DFT results

compound & symmetry & system & theory & remark & result \\
\hline
K₆InTe₄Cl & P6₃mc & I at the Te position (4-fold site), substituted fraction x = 1/8 & DFT-PBEsol & doubtful: the moment doesn't fit the electron count, so bands are partly filled on this k-mesh & total spin magnetic moment of the cell 0.833 μB; max. atomic spin moment ms 0.196 μB \\
beryllia & P4₂/mnm & Pt at the Be position, substituted fraction x = 1/32 & DFT-r2SCAN & - & total spin magnetic moment of the cell 2 μB; max. atomic spin moment ms 1.075 μB \\
Ba₂TbSbO₆ & Fm-3m & Gd at the Tb position, substituted fraction x = 1/4 & DFT-r2SCAN & - & total spin magnetic moment of the cell 25 μB; max. atomic spin moment ms 6.830 μB \\
gold monochloride & I4₁/amd & Pb at the Au position, substituted fraction x = 1/16 & HLE16 & - & total spin magnetic moment of the cell 0.998 μB; max. atomic spin moment ms 0.259 μB \\
Cs₂CdS₂ & Ibam & Cu at the Cd position, substituted fraction x = 1/6 & DFT-r2SCAN & - & total spin magnetic moment of the cell 1 μB; max. atomic spin moment ms 0.424 μB \\
Sc₃NO₃ & P2₁/m & Si at the N position, substituted fraction x = 1/4 & DFT (LDA) & doubtful: the moment doesn't fit the electron count, so bands are partly filled on this k-mesh & total spin magnetic moment of the cell 0.878 μB; max. atomic spin moment ms 0.295 μB \\
tetragonal rutile vanadium dioxide & - & Br at the O position, substituted fraction x = 1/16 & HSE12 & - & total spin magnetic moment of the cell 9 μB; max. atomic spin moment ms 1.172 μB \\
ordered Cs₁.₅Rb₀.₅HgSn & Pm & neutral Rb vacancy, 32-atom host supercell & MS0 & - & total spin magnetic moment of the cell 1 μB; max. atomic spin moment ms 0.085 μB \\
YAB (YAl₃B₄O₁₂) & - & Ge at the B position (site 1 of 2), substituted fraction x = 1/8 & mBJ & - & total spin magnetic moment of the cell 1 μB \\
CuInSi₂O₆ & R3 & B at the Si position (site 1 of 2), substituted fraction x = 1/8 & DFT-r2SCAN & - & total spin magnetic moment of the cell 1 μB; max. atomic spin moment ms 0.332 μB \\
La₃NiInS₇ & P6₃ & Cl at the S position (site 1 of 3), substituted fraction x = 1/14 & DFT-r2SCAN & not the ground state & total spin magnetic moment of the cell 3 μB \\
rocksalt lead(II) selenide & Fm-3m & Ta at the Pb position, substituted fraction x = 1/16 & r²SCAN+rVV10 & doubtful: the moment doesn't fit the electron count, so bands are partly filled on this k-mesh & total spin magnetic moment of the cell 2.738 μB; max. atomic spin moment ms 1.424 μB \\
Mg₂Co₃CuO₈ & R3m & Ir at the Co position, substituted fraction x = 1/6 & optB88-vdW & doubtful: the moment doesn't fit the electron count, so bands are partly filled on this k-mesh & total spin magnetic moment of the cell 3.421 μB; max. atomic spin moment ms 0.418 μB \\
ordered CuGa₀.₅Al₀.₅S₂ & I-42m & Cl at the S position, substituted fraction x = 1/16 & DFT-r2SCAN & doubtful & total spin magnetic moment of the cell 0.111 μB; max. atomic spin moment ms 0.032 μB \\
alpha-NiMoO4 & C2/m & Pd substituting for Ni (site 2 of 2), 1 in 4 & DFT-r2SCAN & - & total spin magnetic moment of the cell 8 μB; max. atomic spin moment ms 1.673 μB \\
In₂CrTeO₈ & Cmmm & Br at the O position (next to 1 Cr), substituted fraction x = 1/16 & SCAN+rVV10 & - & total spin magnetic moment of the cell 5 μB; max. atomic spin moment ms 2.692 μB \\